Computed values

Q: What does optB86b-vdW on r²SCAN geometries give for Rh diffusion via vacancies in MoSi₂ (I4/mmm) (starting from Rh on Si's site and a vacancy of Si, whose lowest pair has Rh moved to Mo's site) (remark: the same calculation in r2SCAN missed its lab check; may not be converged with the cell's size; an upper bound)?
A: The activation energy of diffusion at a fixed vacancy concentration is 0.33 eV.

Q: What does RPBE ΔSCF on r²SCAN+rVV10 geometries give for a Ti atom (bonded to 4 N, and to 2 O of the surface) of intact adsorbed Ti(NMe2)4 on Mo(110), with half a layer of O in threefold hollows (2×1) (coverage 0.89 per nm²) (remark: its lab check passed, but had no case like this; its calibration, in a metal, may not carry over; at best metastable, as a reacted form is lower; less sure for a transition metal in a compound)?
A: The core-level Ti 2p3/2 binding energy (from the Fermi level, calibrated to one measured line) is 455.43 eV.